Simulation summary

Within PBEsol on HSE06 geometries, a defect pair of an oxygen vacancy and an aluminum-for-zirconium substitution in HfZrO4 (HZO) (Pc, No. 7) (polar orthorhombic phase, Hf and Zr in alternate (001) planes, charge +2, spin 1/2, on the O site with 2 Hf and 2 Zr at a mean 2.19 Å, about C1 symmetry, nucleus: O with 1 Al at 1.95 Å, 1 Hf at 2.34 Å and 1 Zr at 2.51 Å, with the most spin) is found to have a ¹⁷O hyperfine coupling (Axx + Ayy + Azz)/3 of -26.3 MHz, a uniaxial hyperfine constant b of the oxygen-17 nucleus (A∥ = a + 2b) of -91.4 MHz, a ¹⁷O quadrupolar coupling constant CQ of -9.04 MHz and a Voronoi spin population of the atom of 0.609 electrons.
Within LDA, Hf0.5Zr0.5O2:Be (Pca2₁, 6.25% cation-site substitution, 3.12% of O sites vacant for charge balance) (σ = 0, single SQS configuration, Hf15Zr15Be2O62) (remark: not checked against measurements) is found to have a tr(ε∞)/3 of 5.12.
Within HSE06 on r²SCAN geometries, an O atom (bonded to 3 In and 1 Ga; 3.70 Å from the defect) at interstitial H (charge -1; as H on metal; nearest metals In at 1.9 Å, In at 1.9 Å, In at 2.5 Å, In at 2.8 Å and Zn at 3.3 Å) in amorphous indium gallium zinc oxide with an atomic ratio of In:Ga:Zn = 5:1:3 (remark: such values missed their lab check; a learned potential made the glass; usually not the lowest form at this charge) is found to have a ¹⁷O quadrupole coupling C_Q (eQV_zz/h) of 2.84 MHz.
gas-phase Si(NH2)2⁺ production via e⁻ + Si(NH2)3 → Si(NH2)2⁺ + NH2 + 2e⁻ was studied in r²SCAN-D4//ωB97X-D3(BJ) (remark: not checked against measurements), where its thermochemical threshold at 0 K equals 10.48 eV.
A Hf atom (in C9H24HfN3; bonded to 3 N, and to 2 N of the surface) of the adsorbed product of the step N-H* + Hf(NEtMe)4 → N-Hf(NEtMe)3* + HNEtMe on α-cristobalite SiO2(101) with 4.9 NH2 per nm² (coverage 0.61 per nm²) was studied in HSE06 ΔSCF on r²SCAN+rVV10 geometries (remark: its lab check passed, but had no case like this; one of several forms of this termination; the surface is metastable, as it has a lower form; its calibration, in a metal, may not carry over; the product may have lower forms; less sure for a transition metal in a compound), where its Hf 4f7/2 binding energy (referenced to the vacuum level of the adsorbate-free surface, calibrated to one measured line) equals 19.62 eV.
Within r²SCAN+rVV10//rev-vdW-DF2, MoF6 adsorbed on Si-terminated tetragonal MoSi2(112) precovered with 9.7 F per nm² (1.24 nm² cell) (remark: the same calculation in rev-vdW-DF2 missed its lab check on clean surfaces; the surface itself rearranges; the layer rearranges into a higher form than its reference, and a lower one may exist; an adsorbed state may be short-lived; may include a further rebuilding of the surface) is found to have an energy of adsorption (negative = exothermic) of -1.18 eV.
ZrO2:Mg (Pca2₁, 3.12% cation-site substitution, 1.56% of O sites vacant for charge balance) (film orientation (111), biaxial strain +2%, one Zr31MgO63 SQS, switching path: uniform, polar ↔ spacer layer swap) was studied in r²SCAN+rVV10, where its transition-state cell volume normalized per cation site equals 34.52 Å3 and its theoretical band gap Eg (at the transition state) equals 4.25 eV.
Within ωB97M-V//ωB97X-D3(BJ), the gas-phase ion-pair formation e⁻ + W(OH) → W⁺ + OH⁻ + e⁻ (remark: not checked against measurements; a ground state's spin is unsure) is found to have a thermochemical threshold at 0 K of 10.52 eV.
a single Co adatom on Co(0001) with a 3:1 Co:Ag mixed surface layer was studied in RPBE (remark: the added element's arrangement is assumed), where its ΔE for adatom–surface atom exchange equals -1.214 eV.
A defect pair of interstitial hydrogen and a carbon-for-phosphorus substitution in InP (indium(III) phosphide) (charge 0, C3v symmetry, local vibrational mode: the highest of 4, mainly a stretch of C-H) was studied in PBEsol at r²SCAN's lattice, where its harmonic vibrational frequency (64-site supercell, single k-point) equals 2799 1/cm.
The 90° Shockley partial in GaSb (F-43m) (Burgers vector 1/6⟨112⟩, line along ⟨110⟩, glide plane (111), core structure: glide set, with the single-period reconstruction, dipole array with cores 21 Å apart) was studied in dielectric-dependent r²SCAN hybrid on r²SCAN geometries (remark: the same calculation in HSE06 missed its lab check; the cell has little or no gap, so it may not be converged; an electronic state is unsure; bands overlap or are partly filled), where its energy of the highest occupied state above the bulk valence band maximum, taken over both cores, for a bulk band gap of 0.7 eV equals 0.04 eV and its lowest unoccupied state above the bulk valence band maximum, over both dislocation cores, for a bulk band gap of 0.7 eV equals 0.13 eV.
the (43-74) twin in WC-type TaN was studied in r²SCAN (remark: not checked against measurements; a lower structure may exist), where its ideal fracture energy referenced to plain, relaxed crystal surfaces equals 3.88 J/m^2.
Within HSE, hydrogen interstitial in melt-quenched amorphous InGaZnO4 (270 K/ps) (mean over 8 sites in a 1 In + 1 Zn environment) (remark: a learned potential made the glass; not checked against measurements; in r2SCAN it would probably ionise first at some sites) is found to have a lowest saddle-point energy relative to the initial site for one H hop between metals, q = -1 of 1.02 eV.
A defect pair of interstitial hydrogen and a carbon-for-nitrogen substitution in AlN (aluminum nitride) (charge +1, spin 1/2, about Cs symmetry, nucleus: C with 1 H at 1.10 Å and 4 Al at 2.00 to 2.22 Å, part of the defect and with the most spin) was studied in PBEsol on HSE06 geometries, where its isotropic ¹³C hyperfine coupling constant equals 29.4 MHz, its axial component b of the carbon-13 hyperfine tensor (A∥ = a + 2b) equals 42.0 MHz and its Voronoi spin population of the atom equals 0.426 electrons.
the gas-phase dissociation Mo(CF3)Cl5⁺ (rearranged) → MoCl5⁺ + CF3 was studied in ωB97M-V//ωB97X-D3(BJ) (remark: not checked against measurements), where its fragmentation energy at 0 K equals 2.82 eV.
The initial uptake of W(CO)6 after the inhibitor butanethiol (100 Pa; a layer with a one-molecule gap in each cell wherever it stays) on bare TiN(100) vs. amorphous SiO2 (4.1 OH nm⁻²) (partial pressure of the precursor: 10 Pa) was studied in transition-state theory on rev-vdW-DF2//r²SCAN+rVV10 (no better than guessing on published processes) (remark: this method missed its lab check on sticking probabilities; first steps on ideal surfaces, not a film's selectivity; one patch of a glass that a learned potential made; the limits are for a further step that takes 1 s or no time; the slab has a lower form; this approach missed its lab check on selectivity; uptake on TiN(100) may be too high), where its lower limit of log10 of the uptake rate on TiN(100) over that on SiO2 at 350 °C equals -18.3 and its upper limit of the common logarithm of the ratio of the uptake rate on the (100) surface of TiN to that on SiO2 at 350 °C equals -16.9.